Simulation summary

According to optPBE-vdW, the (001) surface of W3GaAl3Ge2 in C2 (13.3 Å film) has a N(E) within ~0.2 eV of EF of 0.460 states/eV per atom.

At the HSEsol level, a neutral vacancy on the C sublattice (VC) (5-fold site) in CsNaC₂ in Pbcm, #57 (supercell of 32 atoms) (remark: doubtful: a label or description may not fit the structure that was computed) shows a calculated width of the largest electronic gap close to EF of 1.561 eV, a calculated energy of the lowest unoccupied state relative to the highest occupied state of 1.561 eV and a total magnetization of the cell of 2 Bohr magnetons.

According to B1WC, Cu₂MgZnP₄O₁₄ in C2, #5 (remark: doubtful: it includes the strain energy of another functional's geometry) has an excess enthalpy over a mechanical mixture of C2/c CuZnP₂O₇ and C2/c CuMgP₂O₇ of -0.651 meV/atom.

According to DFT (PBEsol), a neutral vacancy on the Cl sublattice (VCl) (1-fold site) in a sheet of silver tetrachloroaurate (pure-element reservoirs, 36-atom supercell) (remark: doubtful: a label or description may not fit the structure that was computed) has a formation energy E_f of 1.57 eV.

At the HSE06 hybrid DFT level, a Zn substitutional on Al (ZnAl) (next to 6 Al, 3 Cu and 3 Ti) in Ti₂CuAl in P3m1, #156 (1 out of 8) (remark: doubtful: the cells may differ in a second way, such as a distortion that only some of them made, so their differences needn't come from the stated change) shows a N(E) within ~0.4 eV of EF of 0.546 states/eV per atom.

According to HSE06 hybrid DFT, a B substitutional on C (BC) in Si₅C in P3̄m1, #164 (1 out of 6) has a N(E) within ~0.4 eV of EF of 0.071 states/eV per atom.

According to DFT (PBEsol), the (010) surface of PbN3Br in Pnma (6.3 Å film) has an electron affinity of 3.75 eV.

According to SevenNet-l3i5 (machine-learned potential), CrCuAl in P4/nmm, #129 has a formation energy from the elements of -0.22 eV/atom.

At the r2SCAN+rVV10 level, a neutral Cu interstitial in ScCu4Ga3O8 in P2/m (32-atom cell) shows a calculated width of the largest electronic gap close to EF of 0.971 eV and a calculated energy of the lowest unoccupied state relative to the highest occupied state of 0.000 eV.

At the r2SCAN meta-GGA level, ZnGaBi in F4̄3m, #216 shows a mean atomic volume of 24.1 Å³ per atom.

According to r2SCAN meta-GGA, a Cd substitutional on Ga (CdGa) (4-fold site) in Ca₂Ga₂O₅ in Ima2, #46 (with 12.5% cadmium) (remark: doubtful: the moment doesn't fit the electron count, so bands are partly filled on this k-mesh) has a total magnetization of the cell of 0.778 Bohr magnetons and a maximum local spin moment of 0.143 Bohr magnetons.

At the rev-vdW-DF2 level, a (112̄0)-oriented surface of BaSrPt in P3m1, #156 (film 6.6 angstroms in thickness) shows a N(E) within ~0.2 eV of EF of 0.432 states/eV per atom.

According to HISS, a (100)-oriented surface of Rb₂CdF₂Cl₂ in I4/mmm, #139 (film 4.6 angstroms in thickness) has a calculated Eg^dir of 6.281 eV.

According to HSE06 hybrid DFT, a P substitutional on S (PS) in a sheet of CoTeS (1 out of 12) has a calculated energy of the lowest unoccupied state relative to the highest occupied state of 0.000 eV.

According to HSE06+D3, NbSe2Cl2 in P-1 has a calculated band gap of 1.98 eV.

At the r2SCAN+SOC level, a (110)-oriented surface of Ta₂AuAl in P4mm, #99 (film 4.0 angstroms in thickness) shows a work function φ of 4.58 eV.

According to r2SCAN+SOC, a neutral vacancy on the Ti sublattice (VTi) in Hf₃NbTi₂C₆ in C2/m, #12 (pure-element reservoirs, 24-atom supercell) (remark: doubtful: it includes the strain energy of another functional's geometry) has a formation energy E_f of 8.97 eV.

At the r2SCAN meta-GGA level, a neutral Mg-on-In antisite in Mg3RhPt2In3 in P31m (54-atom cell) shows a N(E) within ~0.4 eV of EF of 0.404 states/eV per atom.

According to HLE17, a neutral K vacancy (site 1 of 2) in K2NaInI4 in P2/m (32-atom cell) has a total magnetization of the cell of 1 Bohr magnetons and a maximum local spin moment of 0.284 Bohr magnetons.

At the r2SCAN meta-GGA level, the (001) surface of η-AuSn4 in Ccce (9.8 Å film) shows a work function φ of 4.43 eV.

At the DFT (PBEsol) level, a (110)-oriented surface of V₂Sn in I4/mmm, #139 (film 9.1 angstroms in thickness) shows a N(E) within ~0.2 eV of EF of 1.203 states/eV per atom.

According to SOGGA, a Ta substitutional on Nb (TaNb) (site 1 of 3) in Nb₃WSi₂C₆ in P3m1, #156 (1 out of 9) has a N(E) within ~0.4 eV of EF of 0.441 states/eV per atom.

According to PBEsol+SOC, Gd substituting for Ru in RuO2 in Pa-3 (1 in 8) has a N(E) within ~0.4 eV of EF of 0.591 states/eV per atom, a total magnetization of the cell of 6.681 Bohr magnetons, a maximum local spin moment of 6.678 Bohr magnetons and a maximum absolute site-resolved orbital moment m_orb of 0.019 Bohr magnetons.

According to MACE-MPA-0 (machine-learned potential), a (101)-oriented surface of SrFe₂P₂ in I4/mmm, #139 (film 7.1 angstroms in thickness) has a γ_surf of 1.47 J m-2.

At the HSE06 hybrid DFT level, a (110)-oriented surface of Ti₃IrO in Cmcm, #63 (film 8.6 angstroms in thickness) (remark: doubtful: the cells may differ in a second way, such as a distortion that only some of them made, so their differences needn't come from the stated change) shows a work function φ of 3.02 eV.

According to TM, a neutral Se vacancy in Li2HgSiSe4 in I-42m (32-atom cell, from the pure elements) (remark: doubtful: it includes the strain energy of another functional's geometry) has a formation energy E_f of 2.44 eV.

At the vdW-DF2 level, a neutral Mo-on-Te antisite defect (MoTe) in TaMoS₃Te in Imm2, #44 (pure-element reservoirs, 24-atom supercell) (remark: doubtful: it includes the strain energy of another functional's geometry) shows a formation energy E_f of 1.60 eV.

According to DFT (PBEsol), a neutral Al vacancy (4-fold site) in NbCo2Al3 in P4/mmm (24-atom cell, from the pure elements) (remark: doubtful) has a formation energy E_f of 3.15 eV.

According to HISS, a (001)-oriented surface of Pd₂Au₈Ag in C2/m, #12 (film 12.3 angstroms in thickness) has a work function φ of 4.87 eV.

According to PBEsol+D3(BJ), a (112̄0)-oriented surface of Cd₃ZnS₂Te₂ in P3m1, #156 (film 10.7 angstroms in thickness) (remark: doubtful: it includes the strain energy of another functional's geometry) has a γ_surf of 0.53 J m-2.

According to HSE06 hybrid DFT, Ir substituting for Rh in RhInBi in F-43m (1 in 8) has a ΔE_sub of 0.71 eV.

At the mBEEF level, a (001)-oriented surface of Ba₅P₄ in Cmce, #64 (film 8.3 angstroms in thickness) shows a calculated Eg^dir of 1.119 eV.